Task: estimate the r2SCAN+rVV10 result for Bi$_{5}$Nb$_{3}$O$_{15}$ (Pnc2, no. 30).
Answer: volume per atom 14.1 Å3/atom

Q: What does r2SCAN give for quartz-type AsGaO$_{4}$ (temp. 300 K)?
A: The 50% quantile of the κ$_{L}$-weighted phonon frequency distribution is 46 cm^-1 and the 90% quantile of the κ$_{L}$-weighted phonon frequency distribution is 120 cm^-1.